According to r2SCAN, tetragonal Ca1 Cu2 Y2 (P4/mbm) has an interband imaginary permittivity ε″ at 3 eV of 5.3 and an interband imaginary permittivity ε″ at 5 eV of 5.6.
According to r2SCAN, hexagonal Au1 Ge1 Sc1 (P63mc) has an interband imaginary permittivity ε″ at 0.5 eV of 13, an interband imaginary permittivity ε″ at 0.75 eV of 19, an interband imaginary permittivity ε″ at 1 eV of 17, an interband imaginary permittivity ε″ at 1.25 eV of 18, an interband imaginary permittivity ε″ at 1.5 eV of 21 and an interband imaginary permittivity ε″ at 2 eV of 24.